| Formula | System | Theory | Remark | Average bond length for the stretching mode [Å] | Cartesian IFC between the bonded atoms in the bond direction [eV/Å²] | Contribution of the assigned motion to the band [%] |
|---|---|---|---|---|---|---|
| low-cristobalite SiO2(101) (single-silanol coverage: 4.9 nm⁻²) | band of the Si-O stretch of OH bonded to Si (mixed with the motion of the slab's own bonds; 2 modes per cell) at the reacting site after the step O-H* + Si(nPr)Cl3 → O-Si(nPr)Cl2* + HCl, 1.6 nm² cell | r2SCAN+rVV10 | the product may have lower forms | 1.618 | 28.2 | 80 |